- fluorinated m-HfO$_{2}$(-111) slab with 18.3 F atoms per nm² of surface, surface F atom (bonded to Hf; 0.5 Å below the adsorbate-free surface's top heavy atom) beside intact adsorbed MoO2Cl2, 0.76 nm⁻² coverage: HSE06 ΔSCF on r2SCAN+rVV10 geometries (remark: its lab check passed, but had no case like this; the surface is metastable, as it has a lower form; a bond of the surface opens) core-level F 1s binding energy (from the vacuum level of the adsorbate-free surface, calibrated to one measured line) 691.15 eV
- dried a-SiO$_{2}$ slab with a free OH coverage of 1.4 nm⁻² and strained Si exposed at the surface, F atom (bonded to Si of the surface; F-surface Si 1.57 Å) of reacted NF3 (split into FNO (with O from the slab, with no bond to the surface) and 2 × F (on Si)), 0.69 nm⁻² coverage: PBEsol ΔSCF on r2SCAN+rVV10 geometries (remark: its lab check passed, but had no case like this; one small patch, and a learned potential made the glass; the surface is metastable, as it has a lower form; other products may be lower) core-level F 1s binding energy (from the vacuum level of the adsorbate-free surface, calibrated to one measured line) 692.35 eV
- amorphous Si$_{3}$N$_{4}$ slab terminated by NH$_{2}$ (4.3 nm⁻²) and NH (4.3 nm⁻²), F atom (in C4F5; bonded to C; F-C 1.37 Å; one of 3 alike) of reacted hexafluorobutadiene (split into C4F5 (on N) and F (on Si)), 0.86 nm⁻² coverage: r2SCAN ΔSCF on r2SCAN+rVV10 geometries (remark: its lab check passed, but had no case like this; one small patch, and a learned potential made the glass; the surface is metastable, as it has a lower form; other products may be lower; less sure, as electrons probably drifted into a level that the hole pulls down) core-level F 1s binding energy (from the vacuum level of the adsorbate-free surface, calibrated to one measured line) 690.97 eV
- F-terminated amorphous Al$_{2}$O$_{3}$ (7.2 F nm⁻²), surface F atom (bonded to Al; 0.3 Å above the adsorbate-free surface's top heavy atom) beside intact adsorbed aniline, 0.90 nm⁻² coverage: PBEsol ΔSCF on r2SCAN+rVV10 geometries (remark: its lab check passed, but had no case like this; one small patch, and a learned potential made the glass; the surface is metastable, as it has a lower form; a bond of the surface opens) core-level F 1s binding energy (from the vacuum level of the adsorbate-free surface, calibrated to one measured line) 691.34 eV
- pristine Ir(111), F atom (bonded to Ir of the surface; one of 2 alike) of the adsorbed product of the step WF5* → WF4* + F* (earlier: WF6 dissociates at its bond to F), 0.98 nm⁻² coverage: r2SCAN ΔSCF on r2SCAN+rVV10 geometries (remark: its lab check passed, but had no case like this; the product may have lower forms) core-level F 1s binding energy (from the Fermi level, calibrated to one measured line) 681.68 eV
- amorphous InGaZnO$_{4}$ bearing 6.9 OH groups per square nanometer, F atom (bonded to Ga of the surface; accepting an H bond from O) of reacted NF3 (split into FNO (with O from the slab, with no bond to the surface), F (on Ga and Zn) and F (on Ga)), 0.86 nm⁻² coverage: r2SCAN ΔSCF on r2SCAN+rVV10 geometries (remark: its lab check passed, but had no case like this; one small patch, and a learned potential made the glass; the surface is metastable, as it has a lower form; other products may be lower) core-level F 1s binding energy (from the vacuum level of the adsorbate-free surface, calibrated to one measured line) 689.18 eV
- Ru(0001), with a quarter layer of O in hcp hollows (2×2), F atom (bonded to 3 Ru of the surface) of reacted SF4 (split into F3S (on Ru) and F (on Ru)), coverage 0.99 per nm²: RPBE ΔSCF on r2SCAN+rVV10 geometries (remark: its lab check passed, but had no case like this; other products may be lower) core-level F 1s binding energy (from the Fermi level, calibrated to one measured line) 683.04 eV
- uncovered (111) face of CoSi$_{2}$ with a terminal silicon–cobalt–silicon trilayer, F atom (bonded to Si of the surface; one of 2 alike) of reacted MoF6 (split into F4Mo (on Co and Si) and 2 × F (on Si)), 0.91 nm⁻² coverage: PBEsol ΔSCF on r2SCAN+rVV10 geometries (remark: its lab check passed, but had no case like this; other products may be lower) core-level F 1s binding energy (from the Fermi level, calibrated to one measured line) 684.73 eV